Simulation summary

Formula & Symmetry & Case & Method & Remark & Result \\
\hline
In$_{2}$GaTe$_{3}$ & P$\bar{3}$m1, no. 164 & neutral tellurium-on-indium antisite (Te$_\text{In}$), simulation box of 24 atoms & PBE & - & density of states within about 0.4 eV of the Fermi level 0.443 states/eV per atom \\
TiNbSi4 & F222 & (110) surface, 4.2 Å film & LDA & - & density of states within about 0.2 eV of the Fermi level 0.767 states/eV per atom \\
TiS$_{2}$ & P$\bar{3}$m1, no. 164 & - & vdW-DF2 & doubtful: the average over energy may be far from the value at the Fermi level itself, and can even change the other way & density of states within about 0.2 eV of the Fermi level 0.158 states/eV per atom \\
ZrCuSiAs & P4/nmm, no. 129 & (100) facet, film 3.6 angstroms in thickness & PBE & - & work function 4.69 eV \\
Sr$_{2}$ZnN$_{2}$ & I4/mmm, no. 139 & strontium-site scandium (Sc$_\text{Sr}$), 1 of 10 replaced & MACE-MPA-0 (machine-learned potential) & - & substitution energy -1.08 eV \\
Ba$_{2}$ScCAs & P$\bar{6}$m2, no. 187 & (11$\bar{2}$0) facet, film 6.3 angstroms in thickness & PBE & - & density of states within about 0.2 eV of the Fermi level 0.709 states/eV per atom \\
γ-TiCu & P4/nmm & (100) surface, 7.8 Å film & PW91 & - & surface energy 2.25 J/m2 \\
Ti$_{2}$InC MAX phase & - & - & PBEsol & - & density of states within about 0.4 eV of the Fermi level 0.362 states/eV per atom \\